Calculations on YInN2 (space group P4/mmm) ((001) in-plane biaxial strain of +2%) with PET-OMat-S (machine-learned potential) yield a ΔE vs. the undeformed cell of 9.219 meV atom⁻¹ and a mean in-plane stress (negative in compression) of 4.990 GPa.
Calculations on wurtzite CdTe (space group P6_3mc) with GGA-PBE yield a formation enthalpy of -0.46 eV/atom. When CdTe (F-43m) is measured, the formation enthalpy is -102 kJ/mol (293 K).
With GGA-PBE, we obtain for IrRh2Sn (space group I4/mmm) (under uniaxial strain of +3.6% in the [001] direction) a density of states within about 0.2 eV of the Fermi energy of 1.217 states/eV per atom, a mean magnitude of the group velocity on the Fermi surface of 2.187 10⁵ m/s, a ΔE vs. the undeformed cell of 12.95 meV atom⁻¹ and a σ (uniaxial, tension positive) of 7.229 GPa.
With LDA, we obtain for a nanosheet of Au2Te2Se (remark: doubtful) a density of states within about 0.2 eV of the Fermi energy of 0.513 states/eV per atom.
With r²SCAN, we obtain for BaSr2MgSi2O8 (space group P-3m1) a computed E_g^dir of 5.917 eV.
Calculations on Ca2ScNbO6 (space group Pmm2) with GGA-PBEsol yield a formation enthalpy of -3.11 eV/atom.
Calculations on a nanosheet of Sb2S3 with HSE06@PBE yield a VBM depth below vacuum of 5.67 eV.
With GGA-PBEsol, we obtain for HfSiC2 (space group P6_3mc) ((0001) in-plane biaxial strain of +1.6%) an average volume per atom of 13.2 Å^3/atom.